| compound | case | theory | remark | initial-state In 1s binding-energy shift (relative to its element's mean in the defect-free film) [eV] | initial-state In 1s binding-energy shift (relative to the same atom without the defect) [eV] |
|---|---|---|---|---|---|
| InGaZnO4 in the amorphous phase | In atom (bonded to 5 O; 1.90 Å from the defect) at an O vacancy (charge +2; the missing O was bonded to 2 In and 1 Zn; nearest metals In at 1.9 Å, In at 2.3 Å, Zn at 2.4 Å, Ga at 3.4 Å and Ga at 3.5 Å) | DFT (r2SCAN) | not checked against measurements; a learned potential made the glass; includes a lasting rearrangement of the glass; without the cell's charged background, about 0.2 eV higher per unit of positive charge; with the core hole its sign may differ | 0.35 | 0.49 |
| amorphous indium zinc oxide with an atomic In:Zn ratio of 1:1 | In atom (bonded to 6 O; 2.85 Å from the defect) at interstitial H (charge +1; as a hydroxyl; nearest metals In at 2.6 Å, In at 2.6 Å, In at 2.7 Å, In at 2.8 Å and In at 2.8 Å) | DFT (r2SCAN) | not checked against measurements; a learned potential made the glass; includes a lasting rearrangement of the glass; without the cell's charged background, about 0.2 eV higher per unit of positive charge; with the core hole its sign may differ | -0.13 | -0.17 |
| amorphous 1:1:2 indium-gallium-zinc oxide | In atom (bonded to 6 O; to 5 O without the defect; 2.76 Å from the defect) at an O vacancy holding two H (charge +2; as one H on metal and a hydroxyl; the missing O was bonded to 2 In and 2 Zn; nearest metals In at 2.0 Å, Zn at 2.5 Å, In at 2.8 Å, Zn at 3.1 Å and Zn at 3.5 Å) | DFT (r2SCAN) | not checked against measurements; a learned potential made the glass; without the cell's charged background, about 0.2 eV higher per unit of positive charge; with the core hole its sign may differ | 0.59 | 0.44 |
| amorphous In-Ga-Zn oxide (In:Ga:Zn = 5:1:3) | In atom (with a share of the trapped electrons; neighbours O at 2.10, 2.23 and 2.26 Å; nearest metal Zn at 2.55 Å; 2.17 Å from the defect) at an O vacancy holding one H (charge -1; as H on metal; the missing O was bonded to 2 In, 1 Ga and 1 Zn; nearest metals Ga at 2.0 Å, In at 2.2 Å, In at 2.2 Å, Zn at 2.3 Å and In at 3.4 Å) | DFT (r2SCAN) | not checked against measurements; a learned potential made the glass; it may ionize in a larger cell; metals trap two of the electrons, and in HSE06 such forms are almost never as stable as charge +1; without the cell's charged background, about 0.2 eV higher per unit of positive charge; with the core hole its sign may differ | 0.07 | 0.17 |
| amorphous 3:1:2 indium-gallium-zinc oxide | In atom (bonded to 6 O; 3.74 Å from the defect) at an O vacancy (charge 0; the missing O was bonded to 1 In, 2 Ga and 1 Zn; nearest metals In at 1.7 Å, Ga at 2.0 Å, Zn at 2.1 Å, Ga at 2.2 Å and In at 3.7 Å) | DFT (r2SCAN) | not checked against measurements; a learned potential made the glass; it may ionize in a larger cell; with the core hole its sign may differ | -0.28 | -0.03 |
| amorphous In2O3 | In atom (bonded to 6 O; 3.94 Å from the defect) at an O vacancy holding one H (charge -1; as H on metal; the missing O was bonded to 3 In; nearest metals In at 2.1 Å, In at 2.4 Å, In at 2.5 Å, In at 3.2 Å and In at 3.6 Å) | DFT (r2SCAN) | not checked against measurements; a learned potential made the glass; it may ionize in a larger cell; metals trap two of the electrons, and in HSE06 such forms are almost never as stable as charge +1; includes a lasting rearrangement of the glass; without the cell's charged background, about 0.2 eV higher per unit of positive charge; with the core hole its sign may differ | -0.02 | -0.12 |
| amorphous indium gallium oxide with an atomic In:Ga ratio of 3:1 | In atom (bonded to 6 O; 3.68 Å from the defect) at an O vacancy (charge 0; the missing O was bonded to 2 In and 1 Ga; nearest metals Ga at 1.6 Å, In at 2.0 Å, In at 2.6 Å, In at 2.9 Å and In at 3.7 Å) | DFT (r2SCAN) | not checked against measurements; a learned potential made the glass; with the core hole its sign may differ | -0.06 | 0.06 |
| amorphous 2:1:1 indium-gallium-zinc oxide | In atom (bonded to 6 O; 3.66 Å from the defect) at interstitial H (charge +1; as a hydroxyl; nearest metals Zn at 2.4 Å, Ga at 2.5 Å, In at 2.7 Å, Zn at 2.8 Å and Ga at 3.1 Å) | DFT (r2SCAN) | not checked against measurements; a learned potential made the glass; without the cell's charged background, about 0.2 eV higher per unit of positive charge; with the core hole its sign may differ | 0.10 | -0.01 |